Computed values

When the (001) surface of Pd7ZnSb2As2 (I4/mmm) (14.9 Å film) is calculated with r2SCAN meta-GGA (remark: doubtful: it includes the strain energy of another functional's geometry), the surface energy per unit area is 1.09 J m⁻². We ran DFT (PBEsol) on the (11-20) surface of Co3Al4 (R3m) (5.4 Å film) and found that its surface energy per unit area is 1.70 J m⁻². When a Zr2Ti2C3(010) slab (#12) (t_film = 4.8 Å) is calculated with vdW-DF3-opt1 (remark: doubtful: it includes the strain energy of another functional's geometry), the surface energy per unit area is 3.14 J m⁻². When a HfRhNiSn(110) slab (#216) (t_film = 4.5 Å) is calculated with SevenNet-0 (machine-learned potential), the surface energy per unit area is 1.04 J m⁻². When an In3Ga2AsSb4(100) slab (#44) (t_film = 8.9 Å) is calculated with HISS (remark: doubtful: it includes the strain energy of another functional's geometry), the surface energy per unit area is 0.52 J m⁻². When the (11-20) surface of Ti2Ir3Sn2 (R3m) (11.0 Å film) is calculated with DFT (PBEsol), the surface energy per unit area is 1.49 J m⁻². When a SrMgPd4Sn2(11-20) slab (#166) (t_film = 6.8 Å) is calculated with rev-vdW-DF2 (remark: doubtful: it includes the strain energy of another functional's geometry), the surface energy per unit area is 0.97 J m⁻². We ran MS-PBEl on a HfPo(11-20) slab (#194) (t_film = 9.3 Å) (remark: doubtful: it includes the strain energy of another functional's geometry) and found that its surface energy per unit area is 0.72 J m⁻². When the (110) surface of MgFeIr2 (Fm-3m) (4.3 Å film) is calculated with PBEsol+SOC, the surface energy per unit area is 1.77 J m⁻². When a TaSiP(100) slab (#129) (t_film = 5.1 Å) is calculated with mBEEF (remark: doubtful: it includes the strain energy of another functional's geometry), the surface energy per unit area is 2.20 J m⁻². When a MgAg2Zn(110) slab (#225) (t_film = 11.3 Å) is calculated with WC (remark: doubtful: it includes the strain energy of another functional's geometry), the surface energy per unit area is 1.01 J m⁻². We ran r2SCAN meta-GGA on a MgFeF4(001) slab (#15) (t_film = 5.3 Å) and found that its surface energy per unit area is 0.72 J m⁻². When the (11-20) surface of Ra2AsI (R-3m) (9.8 Å film) is calculated with r2SCAN meta-GGA, the surface energy per unit area is 0.50 J m⁻². We ran HSE06 hybrid DFT on a Hf2NiZnN(100) slab (#129) (t_film = 8.5 Å) (remark: doubtful: it includes the strain energy of another functional's geometry) and found that its surface energy per unit area is 1.65 J m⁻². When a Ca3Mg2In3(010) slab (#71) (t_film = 9.8 Å) is calculated with DFT (PBEsol), the surface energy per unit area is 0.66 J m⁻². When a LaAuO(11-20) slab (#166) (t_film = 4.1 Å) is calculated with vdW-DF2 (remark: doubtful: it includes the strain energy of another functional's geometry), the surface energy per unit area is 0.76 J m⁻². When a Zr4RuAlC2(11-20) slab (#187) (t_film = 8.1 Å) is calculated with DFT-LDA (remark: doubtful: it includes the strain energy of another functional's geometry), the surface energy per unit area is 2.21 J m⁻². When a MgCd2Zn3S6(10-10) slab (#157) (t_film = 5.9 Å) is calculated with MACE-MPA-0 (machine-learned potential), the surface energy per unit area is 0.35 J m⁻². We ran mBEEF on the (010) surface of Al5P3As2 (Cm) (7.8 Å film) (remark: doubtful: it includes the strain energy of another functional's geometry) and found that its surface energy per unit area is 0.91 J m⁻². We ran SevenNet-0 (machine-learned potential) on the (001) surface of TiMnO4 (P2/c) (4.9 Å film) (remark: not the ground state) and found that its surface energy per unit area is 0.76 J m⁻². When a Hf2IrPd(001) slab (#12) (t_film = 13.3 Å) is calculated with DFT (PBEsol), the surface energy per unit area is 2.12 J m⁻². When a Co4PdNi(11-20) slab (#187) (t_film = 7.6 Å) is calculated with HSE06 hybrid DFT (remark: doubtful: it includes the strain energy of another functional's geometry), the surface energy per unit area is 1.52 J m⁻². We ran vdW-DF2 on a tetragonal molybdenum dioxide(101) slab (t_film = 5.2 Å) (remark: doubtful: it includes the strain energy of another functional's geometry) and found that its surface energy per unit area is 1.12 J m⁻². When a ScIrCoIn(110) slab (#216) (t_film = 4.4 Å) is calculated with DFT (PBEsol), the surface energy per unit area is 1.57 J m⁻². We ran r2SCAN+rVV10 on the (110) surface of WPt5Zn4 (P4/mmm) (5.9 Å film) and found that its surface energy per unit area is 2.36 J m⁻². When a ScInS2(11-20) slab (#166) (t_film = 3.7 Å) is calculated with r2SCAN meta-GGA, the surface energy per unit area is 0.45 J m⁻². When a CoAuCu4Sn6(100) slab (#12) (t_film = 18.7 Å) is calculated with r2SCAN meta-GGA, the surface energy per unit area is 1.06 J m⁻². We ran HISS on a BaCaSn(010) slab (#62) (t_film = 10.5 Å) (remark: doubtful: it includes the strain energy of another functional's geometry) and found that its surface energy per unit area is 0.66 J m⁻². We ran r2SCAN meta-GGA on the (10-10) surface of K2HfH6 (P-62m) (10.9 Å film) and found that its surface energy per unit area is 0.45 J m⁻². We ran mBEEF on a Cs2TiF4Cl2(010) slab (#12) (t_film = 13.7 Å) (remark: doubtful: it includes the strain energy of another functional's geometry) and found that its surface energy per unit area is 0.15 J m⁻². We ran DFT (PBEsol) on a Ti3VCN3(11-20) slab (#160) (t_film = 7.4 Å) and found that its surface energy per unit area is 3.08 J m⁻². When a Ni2AuIn4(10-11) slab (#166) (t_film = 3.6 Å) is calculated with HSE12s (remark: doubtful: it includes the strain energy of another functional's geometry), the surface energy per unit area is 0.79 J m⁻².